Simulation summary

| crystal | symmetry | functional | interband part of Im ε(ω) at a photon energy of 0.5 eV | interband part of Im ε(ω) at a photon energy of 0.75 eV | interband part of Im ε(ω) at a photon energy of 1 eV | interband part of Im ε(ω) at a photon energy of 1.25 eV | interband part of Im ε(ω) at a photon energy of 1.5 eV | interband part of Im ε(ω) at a photon energy of 2 eV |
|---|---|---|---|---|---|---|---|---|
| NbV2Ru | P4/mmm | r2SCAN meta-GGA | 78 | 61 | 55 | 50 | 53 | 32 |